According to rev-vdW-DF2, atomic F coadsorbed with a pre-existing I adlayer (2.9 atoms nm⁻²) on Al-terminated Al₃Ta(110) (1.4 nm² cell) has a nearest surface Al distance from adsorbate F of 1.89 Å.